First-principles data

[DFT-LDA] Pu2ZnPd3 (R-3m): mean density of states in a window of roughly ±0.4 eV centred on E_F = 2.040 states/eV per atom, spin polarization near E_F = 77.30 %, largest local spin magnetic moment μ_spin = 5.034 μB
[r2SCAN meta-GGA] (001) orthorhombic intermetallic Ta₃Al surface (Cmcm), 4.7 Å thick film: average distance from each atom to its closest neighbor = 2.725 Å, z_max − z_min of the slab's atomic positions = 2.944 Å, minimum nearest-neighbour distance = 2.690 Å
[HSE12s] Zr2Ag3 (I4/mmm): mean density of states in a window of roughly ±0.4 eV centred on E_F = 0.415 states/eV per atom
[r2SCAN meta-GGA] Ga3AlP2Sb2 (Cmm2): length of lattice vector a = 8.186 Å, b-axis length = 8.191 Å, unit-cell edge length c = 5.822 Å
[r2SCAN meta-GGA] monoclinic Cr₂AsPS₈ (Cm): hole eff. mass (directional harmonic avg.) = 1.128 m₀, largest local spin magnetic moment μ_spin = 2.983 μB
[GGA-PBEsol] orthorhombic intermetallic MnFe₃Co (Cmmm): magnetic moment = 1.90 μB/atom
[MACE-MPA-0 (machine-learned potential)] monoclinic intermetallic Fe₃Pt₂Ni₅ (P2/m): bulk modulus B_0 = 196 GPa
[HSE06 hybrid DFT] TaAs2 (C2/m), neutral Ta-on-As antisite (8-fold site), 36-atom cell: computed energy gap between occupied and unoccupied states = 0.127 eV
[GGA-PBEsol] (110) tetragonal intermetallic Ni₄CuAl₃ surface (P4/mmm), 6.1 Å thick film: mean density of states in a window of roughly ±0.2 eV centred on E_F = 0.561 states/eV per atom
[r2SCAN+rVV10] alpha-PbO2-type MnF₂, Co atom occupying a Mn lattice site (Co_Mn), sublattice concentration 1/8: computed largest eigenvalue gap in the neighborhood of the Fermi level = 1.694 eV, computed energy gap between occupied and unoccupied states = 1.694 eV; vs measured: undoped MnF2 (rutile, P42/mnm): band gap = 9.0 eV
[r2SCAN meta-GGA] (10-10) hexagonal intermetallic Au₃Ag₃Al₂ surface (P-62m), 6.3 Å thick film (remark: doubtful: it includes the strain energy of another functional's geometry): γ_surf = 1.08 J m-2
[HSE06 hybrid DFT] tetragonal intermetallic Zr₄MoGa₃ (I4/mcm): computed band gap = 0.00 eV
[GGA-PBEsol] (001) tetragonal intermetallic PdNi₄Cu₄ surface (I4/mmm), 5.3 Å thick film: magnetic moment = 0.27 μB/atom
[TM] rhombohedral intermetallic FeIr₂Pd (R-3m): mean density of states in a window of roughly ±0.2 eV centred on E_F = 1.004 states/eV per atom, average electron speed at the Fermi level = 4.412 10⁵ m/s, spin polarization near E_F = 14.75 %, largest local spin magnetic moment μ_spin = 2.389 μB
[r2SCAN meta-GGA] cubic intermetallic TiCu₂Ga (Fm-3m): formation energy from the elements = -0.27 eV per atom
[MACE-MPA-0 (machine-learned potential)] TaNiGe (P-62m), neutral Ni-on-Ta antisite, 27-atom cell, from the pure elements: formation enthalpy = 0.35 eV
[vdW-DF-C09] (100) orthorhombic intermetallic Ir₃Co surface (Imm2), 5.4 Å thick film (remark: doubtful: it includes the strain energy of another functional's geometry): γ_surf = 4.03 J m-2
[HSE06 hybrid DFT] Cd4ZnTe5 (Cm), neutral Cd vacancy (site 1 of 4), 30-atom cell, from the pure elements (remark: doubtful: it includes the strain energy of another functional's geometry): formation enthalpy = 3.47 eV
[PBEsol+DMFT] orthorhombic vanadium oxide (V₃O₇) (Pmmn): largest long-lived d-shell local moment in the paramagnetic state = 0.966 μB, maximum equal-time d-shell moment = 1.661 μB
[r2SCAN+D3(BJ)] (10-10) hexagonal intermetallic IrCu₃ surface (P6₃/mmc), 9.0 Å thick film: mean density of states in a window of roughly ±0.2 eV centred on E_F = 0.893 states/eV per atom
[PET-OMat-S (machine-learned potential)] TaNbSi3C5 (P3m1), neutral Ta interstitial, 40-atom cell, from the pure elements: formation enthalpy = 4.15 eV
[GGA-PBEsol] rhombohedral platinum gallium silicide (Pt₆Ga₈Si) (R-3): mean density of states in a window of roughly ±0.4 eV centred on E_F = 0.201 states/eV per atom
[PET-OMAD-S (machine-learned potential)] hexagonal ordered Mg₂PdGa₀.₅Al₀.₅ (P-6m2): bulk modulus B_0 = 78 GPa
[MACE-MPA-0 (machine-learned potential)] MgZnSi2O6 (C2/c), (001) surface, 7.4 Å film: γ_surf = 1.34 J m-2